monoclinic Au2NiLa6 in P21/c, No. 14, recoil-free γ-ray resonance absorption by gold-197
functional: r2SCAN
ΔEQ(Au): 1.78 mm/s
Vzz(Au): 15.9 ×10²¹ V/m²
EFG asymmetry parameter η at the Au site: 0.60

orthorhombic Al4AuIrY2 in Amm2, No. 38, recoil-free γ-ray resonance absorption by gold-197
functional: r2SCAN
ΔEQ(Au): 1.78 mm/s
Vzz(Au): 16.6 ×10²¹ V/m²
EFG asymmetry parameter η at the Au site: 0.25

cubic Ga2IrCo in Fm-3m, No. 225, recoil-free γ-ray resonance absorption by iridium-193
functional: r2SCAN
ΔEQ(Ir): 0.02 mm/s

cubic IrCaSr2O6 in Fm-3m, No. 225, recoil-free γ-ray resonance absorption by iridium-193
functional: r2SCAN
ΔEQ(Ir): -0.04 mm/s
Vzz(Ir): -0.26 ×10²¹ V/m²
EFG asymmetry parameter η at the Ir site: 0.00

trigonal AuCu7Pd4 in P-3m1, No. 164, recoil-free γ-ray resonance absorption by gold-197
functional: r2SCAN
ΔEQ(Au): 0.17 mm/s
Vzz(Au): 1.61 ×10²¹ V/m²
EFG asymmetry parameter η at the Au site: 0.00

monoclinic AuPd2Ba6 in C2/m, No. 12, recoil-free γ-ray resonance absorption by gold-197
functional: r²SCAN+rVV10
ΔEQ(Au): 0.40 mm/s
Vzz(Au): 3.31 ×10²¹ V/m²
EFG asymmetry parameter η at the Au site: 0.94

Sr2Au6Al in Fm-3m, 197Au Mössbauer spectrum
functional: r2SCAN
ΔEQ(Au): -1.51 mm/s
Vzz(Au): -14.2 ×10²¹ V/m²
EFG asymmetry parameter η at the Au site: 0.00

hexagonal AuPdLa2Ge2 in P-6m2, No. 187, recoil-free γ-ray resonance absorption by gold-197
functional: r2SCAN
ΔEQ(Au): 3.61 mm/s
Vzz(Au): 34.0 ×10²¹ V/m²
EFG asymmetry parameter η at the Au site: 0.00

cubic SnIrNiSc in F-43m, No. 216, recoil-free γ-ray resonance absorption by iridium-193
functional: r2SCAN
ΔEQ(Ir): 0.12 mm/s
Vzz(Ir): 0.80 ×10²¹ V/m²
EFG asymmetry parameter η at the Ir site: 0.00

tetragonal AuPt6Mo in P4/mmm, No. 123, recoil-free γ-ray resonance absorption by gold-197
functional: r2SCAN
ΔEQ(Au): 0.77 mm/s
Vzz(Au): 7.29 ×10²¹ V/m²
EFG asymmetry parameter η at the Au site: 0.00

tetragonal ZnAu2AgBa in I-4m2, No. 119, recoil-free γ-ray resonance absorption by gold-197
functional: r2SCAN
ΔEQ(Au): -1.98 mm/s
Vzz(Au): -18.5 ×10²¹ V/m²
EFG asymmetry parameter η at the Au site: 0.23

monoclinic AuLaSi3 in P2/m, No. 10, recoil-free γ-ray resonance absorption by gold-197
functional: r2SCAN
ΔEQ(Au): -1.57 mm/s
Vzz(Au): -14.7 ×10²¹ V/m²
EFG asymmetry parameter η at the Au site: 0.21

tetragonal SnGaPdIrSr in P4/nmm, No. 129, recoil-free γ-ray resonance absorption by iridium-193
functional: r2SCAN
ΔEQ(Ir): 3.39 mm/s
Vzz(Ir): 22.0 ×10²¹ V/m²
EFG asymmetry parameter η at the Ir site: 0.00

monoclinic AuPd4Nb in C2/m, No. 12, recoil-free γ-ray resonance absorption by gold-197
functional: r2SCAN
ΔEQ(Au): 1.77 mm/s
Vzz(Au): 16.2 ×10²¹ V/m²
EFG asymmetry parameter η at the Au site: 0.44

Zr2AuAl2 in P4/mbm, 197Au Mössbauer spectrum
functional: r2SCAN
ΔEQ(Au): -0.37 mm/s
Vzz(Au): -3.48 ×10²¹ V/m²
EFG asymmetry parameter η at the Au site: 0.00

trigonal IrAlBiO6 in P-31c, No. 163, recoil-free γ-ray resonance absorption by iridium-193
functional: r2SCAN
ΔEQ(Ir): 1.00 mm/s
Vzz(Ir): 6.42 ×10²¹ V/m²
EFG asymmetry parameter η at the Ir site: 0.23

monoclinic Ga4Au2Ca3 in C2/m, No. 12, recoil-free γ-ray resonance absorption by gold-197
functional: r2SCAN
ΔEQ(Au): 4.63 mm/s
Vzz(Au): 43.6 ×10²¹ V/m²
EFG asymmetry parameter η at the Au site: 0.11

tetragonal Ga2AuTi3 in P4/mmm, No. 123, recoil-free γ-ray resonance absorption by gold-197
functional: r2SCAN
ΔEQ(Au): -1.79 mm/s
Vzz(Au): -16.9 ×10²¹ V/m²
EFG asymmetry parameter η at the Au site: 0.01

orthorhombic ZnIrRhCa2 in Imm2, No. 44, recoil-free γ-ray resonance absorption by iridium-193
functional: r2SCAN
ΔEQ(Ir): 3.59 mm/s
Vzz(Ir): 20.6 ×10²¹ V/m²
EFG asymmetry parameter η at the Ir site: 0.91

rhombohedral Ir2RhMgSc4 in R-3m, No. 166, recoil-free γ-ray resonance absorption by iridium-193
functional: r2SCAN
ΔEQ(Ir): -0.48 mm/s
Vzz(Ir): -3.13 ×10²¹ V/m²
EFG asymmetry parameter η at the Ir site: 0.00

monoclinic Zn3IrCa3 in C2/m, No. 12, recoil-free γ-ray resonance absorption by iridium-193
functional: r2SCAN
ΔEQ(Ir): -1.68 mm/s
Vzz(Ir): -10.9 ×10²¹ V/m²
EFG asymmetry parameter η at the Ir site: 0.00

Ca6AuIn3 in P21/m, 197Au Mössbauer spectrum
functional: r2SCAN
ΔEQ(Au): 1.30 mm/s
Vzz(Au): 12.1 ×10²¹ V/m²
EFG asymmetry parameter η at the Au site: 0.23

monoclinic Ir2Rh6Cr in C2/m, No. 12, recoil-free γ-ray resonance absorption by iridium-193
functional: r2SCAN
ΔEQ(Ir): 0.64 mm/s
Vzz(Ir): 4.13 ×10²¹ V/m²
EFG asymmetry parameter η at the Ir site: 0.02

Li4GaIrO6 in C2, 193Ir Mössbauer spectrum
functional: r2SCAN
ΔEQ(Ir): 2.91 mm/s
Vzz(Ir): 18.9 ×10²¹ V/m²
EFG asymmetry parameter η at the Ir site: 0.07